Computed values

Formula & Symmetry & Case & Method & Remark & Result \\
\hline
Ti$_{4}$NbW$_{3}$Cu$_{4}$ & Amm2 & - & HSE12s & doubtful: it includes the strain energy of another functional's geometry & energy relative to the I4mm order 2.363 meV/atom \\
VWMoPd & P4mm & ordered P4mm structure with 29% unlike-atom pairs & r²SCAN+SOC & doubtful: it includes the strain energy of another functional's geometry & energy relative to the I4mm order -22.10 meV/atom \\
CsRbMgI4 & Cmmm & - & DFT-r2SCAN & - & energy relative to the I4mm order -0.090 meV/atom \\
LaSnO$_{2}$Br & Fmm2 & - & DFT-PBEsol & - & energy relative to the I4mm order -4.499 meV/atom; hole mass (harmonic mean over directions) 0.903 m_e \\